Computed values

| crystal | space group | case | method | result |
|---|---|---|---|---|
| NiSi2–Si junction (type A, Ir layer first, doping density N = 3 × 10²⁰ cm⁻³) | - | - | PBEsol | interfacial separation energy 2.59 J m-2; penetration of EF into the bands of the slab 0.00 eV |
| Sr3Sn4Se7 | C2 | start: r²SCAN | G₀W₀@r2SCAN | smallest direct quasiparticle gap from G0W0 on top of r2SCAN 1.47 eV; G₀W₀/r²SCAN gap difference Eg(direct) − Eg(fundamental) 0.02 eV |
| SnS–SnSe alloy (10% SnSe) doped with Li to 10^18.55 cm⁻³ and grown at 400 °C at anion share 0.85 | - | - | r2SCAN | base-10 logarithm of the hole concentration per cm³ 19.68 |
| 1H-CaAlSi | P-6m2 | - | PBE | ΔHf -0.39 eV/atom |
| K3WP3 | P2_13 | - | r2SCAN+rVV10 | mass per unit volume 3.12 g/cc; signed distance to the hull of all other phases (positive above) 405 meV atom⁻¹; E_coh per atom 3.25 eV/atom |
| Ag3Pd/Pd(111) under +0.8% strain at 90 °C | - | - | PBE | d-band centre position Ed -3.60 eV; minimum site-exchange energy with the second layer 0.12 eV; M–CO stretching frequency of atop CO 447 cm^-1; adsorbed CO coverage 0.25 ML |
| MgAl2S4 (magnesium thioaluminate) | R-3m | - | r2SCAN | mass per unit volume 2.32 g/cc; signed distance to the hull of all other phases (positive above) 27 meV atom⁻¹; E_coh per atom 4.33 eV/atom |
| Mo Σ5(310) with two B | - | - | PBE | grain boundary energy -1.88 J m-2; interfacial separation energy 5.45 J m-2; excess free volume per unit boundary area 0.477 angstrom |